When the etch step (*O)3SiF + HF(g) + H2O(g) → (*O)2SiF2 + *OH + H2O(g) (HF breaking the Si-O back bond, with H2O as the proton's relay; biaxially strained by -2%) on α-cristobalite SiO$_2$(101) slab terminated by 4.9 single Si–OH groups per nm² of surface (A$_{cell}$ = 1.57 nm²) is calculated with r2SCAN+rVV10, the r(Si–F) (newly formed bond, product) is 1.58 Å and the r(O–H) (newly formed bond, product) is 0.97 Å.
We ran r2SCAN+rVV10 on the etch step (*NH)2(*O)Si(OH) + HF(g) → (*NH)2SiF(OH) + *OH (HF breaking the Si-O back bond) on a-Si$_2$N$_2$O slab carrying 1.7 NH$_2$, 3.4 OH and 3.4 NH per nm² of surface (central Si with r(Si–O) = 1.62, 1.66 Å and r(Si–N) = 1.70, 1.73 Å before reaction, scissile bond 1.66 Å, A$_{cell}$ = 1.18 nm²) (remark: its edge-sharing tetrahedra may be unusually reactive; one patch of a glass that a learned potential made; one site of one small amorphous model; the product has a lower form; the surface is metastable, as it has a lower form) and found that its r(Si–F) (newly formed bond, product) is 1.60 Å and its r(O–H) (newly formed bond, product) is 0.97 Å.
When the etch step F(g) → F (on its neighbour Si), with none of the surface's bonds parted, though Ge-Si is stretched to 3.0 Å (the first reaction of F• near the Si-Si back bond of (*GeF)(*Si)2SiF) on Si0.5Ge0.5(100)-(2×1), with one F on each dimer atom (near the site: one Si atom starts bonded to Si at 2.35, Ge at 2.39, Ge at 2.40, Ge at 2.40 Å, 1.22 nm² cell) is calculated with r2SCAN+rVV10 (remark: its electronic state is in doubt; one random arrangement of the alloy), the length of the Si–F bond formed in the reaction, in the product geometry is 1.64 Å.
We ran r2SCAN+rVV10 on the etch step (*Si)(*SiH)Si(OH)2 + HF(g) → (*SiH)SiF(OH)2 + *SiH (HF breaking the Si-Si back bond; once the site has reacted with 1 H2O) on Si(110) with a single hydrogen atom chemisorbed on each first-layer silicon atom (A$_{cell}$ = 1.25 nm²) and found that its r(Si–F) (newly formed bond, product) is 1.60 Å and its r(Si–H) (newly formed bond, product) is 1.49 Å.